Calculated properties

formula & symmetry & method & remark & result \\
\hline
TlAgI2 & No. 140 & HSE06 + spin-orbit coupling & - & S (undoped, 900 K) -404 μV K⁻¹ \\
CuIrSiS4 & No. 74 & r2SCAN + spin-orbit coupling & The undoped crystal's own electrons and holes change the coefficient by 10 μV/K or more up to 10¹⁸ per cm³ at 900 K, and the second set's often at heavier doping and lower temperature too. Those values hang on the gap, and on giving electrons and holes the same relaxation time. r2SCAN usually makes a gap too narrow. HSE06 gives these bands a gap of 2.05 eV & undoped a-axis Seebeck coefficient at 900 K -588 μV K⁻¹; Seebeck coefficient along b at zero doping and T = 900 K -215 μV K⁻¹; Seebeck coefficient along c at zero doping and T = 900 K -629 μV K⁻¹ \\